First-principles data

Crystal & Symmetry & System & Method & Remark & Result \\
\hline
amorphous InGaZnO4 with a surface OH concentration of 6.9 per nm² & - & reaction O-SnMe3* + H2O → O-SnMe2(OH)* + CH4 (co-reactant's ligand exchange; following O-H* + SnMe4 → O-SnMe3* + CH4; the grafted Sn is bonded to one O of the surface), 1.16 nm² cell & transition-state theory on HSE06-D3(BJ)//r2SCAN+rVV10 & r2SCAN+rVV10 missed its lab check on barriers; a lower path may exist; one patch of a glass that a learned potential made & log10 of the rate constant in s⁻¹ from the adsorbed state at 300 °C -0.6; log10 of the rate constant in s⁻¹ from the adsorbed state at 400 °C 1.3 \\
one H atom on free-standing graphene with a single C vacancy & - & - & rev-vdW-DF2 on r2SCAN+rVV10 geometries & barely checked against measurements & adsorption energy E_ads at the most favourable site (referenced to the free atom, positive means bound) 4.47 eV; energy relative to ½ H2 (at its deepest site) -2.05 eV; energy relative to an adatom on the pristine sheet (at its deepest site) -3.53 eV \\
clean Ru(0001) & - & tetrakis(dimethylamido)hafnium adsorbed on a full inhibitor layer of isopropanol (bound by iPrOH → C3H7O* + ½ H2; 3.8 per nm²), less one molecule per cell,, 1.57 nm² cell, gas at 10 Pa & transition-state theory on optB88-vdW//r2SCAN+rVV10 & not checked against measurements; it binds more strongly between the inhibitors; rates may be too high at low temperature; the inhibitors move aside, over an unknown barrier; with estimated vibrations & lg θeq for molecular adsorption at 250 °C, with no reactions considered -14.2 \\
single Ru adatom on Cr-substituted Co(0001) (Cr in 1/4 of the top layer) & - & - & transition-state theory on RPBE & not checked against measurements; functionals disagree on its spin; the added element's arrangement is assumed & surface-diffusion hop rate per path, lowest-barrier direction, 25 °C 2.4e+09 s⁻¹; surface-diffusion hop rate per path, lowest-barrier direction, 100 °C 9.7e+09 s⁻¹; surface-diffusion hop rate per path, lowest-barrier direction, 250 °C 4.7e+10 s⁻¹; surface-diffusion hop rate per path, lowest-barrier direction, 400 °C 1.1e+11 s⁻¹ \\
amorphous Ga-Zn oxide (Ga:Zn = 1:2) & - & Ga atom (bonded to 4 O; 2.53 Å from the defect) at an O vacancy (charge +2; the missing O was bonded to 1 Ga and 2 Zn; nearest metals Zn at 2.1 Å, Ga at 2.5 Å, Zn at 2.5 Å, Ga at 2.6 Å and Ga at 3.7 Å) & LAK on r2SCAN geometries & such values missed their lab check; a learned potential made the glass; the sign means little, as η is near 1 & ⁷¹Ga NMR quadrupolar coupling parameter C_Q -20.3 MHz \\
layer of adsorbed methylcyclopentadienyl on Rh(111) & - & 1.01 nm² cell & RPBE//rev-vdW-DF2 & not checked against measurements; a forced packing, past saturation & mean formation energy per adsorbate at 4.0 per nm², against CH4(g) and H2(g) 7.96 eV \\
OH-terminated amorphous HfO2 (6.7 OH nm⁻²) & - & HfCl4 adsorbed on a full inhibitor layer of butylamine (bound by BuNH2 + OH* → C4H10N* + H2O; 4.2 per nm²), 1.19 nm² cell & optB88-vdW//r2SCAN+rVV10 & not checked against measurements; it binds more strongly between the inhibitors; one patch of a glass that a learned potential made & molecular ΔE_ads (negative for binding) -0.75 eV \\
Si(111) with a single hydrogen atom chemisorbed on each first-layer silicon atom & - & etch step (*Si)3Si• + HBr(g) → (*Si)3SiBr + H(g) (the dangling bond taking Br from HBr), 1.15 nm² cell & transition-state theory on HSE06-D3(BJ)//r2SCAN+rVV10 & this method missed its lab check on barriers; semilocal DFT tends to lower or remove radicals' barriers & log base 10 of the number of barrier crossings per second per open site from the gas at 25 °C and 1 Torr 0.6; log base 10 of the number of barrier crossings per second per open site from the gas at 250 °C and 1 Torr 2.1; log base 10 of the number of barrier crossings per second per open site from the gas at 600 °C and 1 Torr 3.1; log10 of the rate constant in s⁻¹ for reaction from the adsorbed state at 25 °C 4.9; log10 of the rate constant in s⁻¹ for reaction from the adsorbed state at 250 °C 8.7; log10 of the rate constant in s⁻¹ for reaction from the adsorbed state at 600 °C 10.8 \\
bare MgO(100) surface & - & reaction Mg(Me2amd)* + H(Me2amd)(g) → Mg(Me2amd)2* + H* (on O) (Me2amd = N,N'-dimethylacetamidinate) at a top Mg atom (originally bonded to 5 O), 1.41 nm² cell & r2SCAN+rVV10 & not checked against measurements; a state may be metastable & reaction energy ΔE for taking up the ligand -0.28 eV \\
BPSG with an atomic ratio B:P:Si = 3:2:14 (modeled as Si28B6P4O75) & - & reaction P=O + NH3 → P(NH2)-OH of one molecule with one P=O bond, at one 1.45 Å bond picked as typical, with the attacked P bonded to O at 1.45, O at 1.56, O at 1.56 and O at 1.58 Å, and the double bond's O to 1 P & r2SCAN+rVV10 & this method missed its lab check on reaction energies; the glass is a bond-switching model & ΔrG at 25 °C and gas partial pressures of 1 bar each 1.26 eV; ΔrG at 400 °C and gas partial pressures of 1 bar each 1.91 eV; ΔrG at 900 °C and gas partial pressures of 1 bar each 2.73 eV \\
C14 Laves phase Au2K & P63/mmc & r2SCAN structure & HSE06 + Boltzmann transport with a constant relaxation time & the same calculation in r2SCAN missed its lab check on Hall coefficients for a constant mean free path & normal Hall coefficient at 295 K (low field along a, negative for n-type conduction) -1.18 ×10⁻¹⁰ m³/C; initial slope dρ_H/dB of the ordinary Hall resistivity at 295 K for B ∥ c (negative if electron-like) -3.97 ×10⁻¹⁰ m³/C; orientationally averaged weak-field ordinary Hall coefficient at 295 K -2.11 ×10⁻¹⁰ m³/C \\
an intermediate of the gas-phase protolysis CoCp2 + HI → CoCpI + CpH & - & doublet, whose only reacting bonds are the old Co-C and the new H-C & ωB97X-D3(BJ) & - & H–C distance (bond formed in the reaction) 1.16 Å; H-C Mayer bond order (bond formed by the reaction) 0.71 \\